First-principles data

When Zn diffusion via vacancies in HfC (space group No. 225) (occupying the Hf lattice site, associated with a missing Hf atom) is calculated with RPBE on r²SCAN geometries (remark: not checked against measurements; activation energies built on it missed their lab check), the migration energy for three-dimensional diffusion is 5.29 eV and the maximum saddle-point energy of the dopant-moving jumps, with the lowest dopant–vacancy pair as zero is 2.54 eV.

We ran PBEsol on r²SCAN geometries on migration of the Li interstitial in Ti (space group No. 194) (remark: not checked against measurements; a lower path may be missing; activation energies built on it missed their lab check) and found that its migration barrier E$_m$ (∥ [001]) is 0.23 eV and its upper limit on the migration energy for diffusion in all three dimensions is 0.38 eV.

We ran RPBE on r²SCAN geometries on Cr diffusion via vacancies in TaSi$_2$ (space group No. 180) (occupying the Ta lattice site, associated with a missing Ta atom) (remark: not checked against measurements; an upper bound; a lower path may be missing; activation energies built on it missed their lab check) and found that its migration barrier E$_m$ (∥ [010]) is 5.43 eV, its upper limit on the migration energy for diffusion in all three dimensions is 5.43 eV and its maximum saddle-point energy of the dopant-moving jumps, with the lowest dopant–vacancy pair as zero is 5.43 eV.

When migration of the Al interstitial in zincblende ZnS (path: the lowest for long-range travel, charge +1) is calculated with HSE06 (remark: not checked against measurements), the activation barrier for hopping is 0.71 eV.

When diffusion of the pair of substitutional S and a vacancy on Al sites along the Σ11 (113)[1-10] symmetric tilt grain boundary in L12 Al3Sc is calculated with r²SCAN (remark: not checked against measurements; a lower path may exist), the [1$\bar{1}$0] migration barrier is 1.39 eV, the [33$\bar{2}$] migration barrier is 1.62 eV, the minimum migration barrier over directions, relative to the bulk value is -0.01 eV and the migration barrier in the easiest direction minus the bulk's, plus the segregation energy is -0.92 eV.

We ran r²SCAN on Sb diffusion via vacancies in TiAl$_3$ (space group No. 139) (occupying the Al lattice site, associated with a missing Al atom) (remark: not checked against measurements; an upper bound; activation energies built on it missed their lab check) and found that its migration energy in the (001) plane is 1.10 eV, its upper limit on the migration energy for diffusion in all three dimensions is 1.84 eV and its maximum saddle-point energy of the dopant-moving jumps, with the lowest dopant–vacancy pair as zero is 0.95 eV.

When migration of the Cr interstitial in sinoite (Si$_2$N$_2$O) (path: the lowest for long-range travel along one line, charge +1) is calculated with PBEsol (remark: not checked against measurements), the activation barrier for hopping is 0.33 eV and the activation volume for migration (positive when the barrier increases with pressure) is 7.1 Å^3.

When migration of the Ru interstitial in cubic Y$_2$O$_3$ (space group No. 206) (path: the lowest for long-range travel, charge +2) is calculated with PBEsol (remark: a change of spin could lower the barrier; not checked against measurements), the activation barrier for hopping is 3.38 eV and the activation volume for migration (positive when the barrier increases with pressure) is 2.5 Å^3.